Simulation summary

When Cs2Sr2STe2 (C2/m) is calculated with PET-MAD-S 1.6 (machine-learned potential), the shear modulus (VRH average) is 7.05 GPa, the E_VRH is 18.31 GPa, the polycrystalline Poisson's ratio ν (Hill average) is 0.300, the polycrystalline longitudinal elastic wave velocity vl is 2.567 km/s, the speed of sound (shear waves, polycrystal) is 1.373 km/s and the Debye temperature ΘD from the average sound velocity is 127.2 K. When a 2D slab of indium selenide In3Se4 is calculated with SCAN+rVV10 (remark: doubtful), the work function φ is 5.17 eV. We ran PET-MAD-S 1.6 (machine-learned potential) on cubic Hg4Po3Te (Pm-3m) and found that its shear modulus (VRH average) is 16.86 GPa, its E_VRH is 45.21 GPa, its max. Γ phonon freq. (computed cell) is 105.3 cm^-1, its mixing enthalpy with respect to Fm-3m HgPo and Fm-3m HgTe is 3.450 meV atom⁻¹, its polycrystalline Poisson's ratio ν (Hill average) is 0.340 and its polycrystalline longitudinal elastic wave velocity vl is 2.538 km/s. When the (100) facet of α-vanadium pentoxide (Pmmn) (thickness t = 5.3 Å) is calculated with hybrid DFT (HSE06), the E_surf is 0.21 J/m². We ran r²SCAN+SOC on the (11-20) facet of rhombohedral intermetallic BaSr2Mg2In2 (R-3m) (thickness t = 5.2 Å) and found that its ionization energy is 2.71 eV. When trigonal intermetallic AuCu2InSn4 (P-3m1) is calculated with DFT (r2SCAN), the computed E_gap is 0.00 eV. When the (010) facet of monoclinic Al3Ga2AsSb4 (Cm) (thickness t = 6.4 Å) is calculated with sX-LDA, the E_vac − E_CBM is 4.92 eV. When Ta3VCo2 (Fmm2) is calculated with MACE-MPA-0 (machine-learned potential), the speed of sound (shear waves, polycrystal) is 2.218 km/s and the Debye temperature ΘD from the average sound velocity is 301.5 K.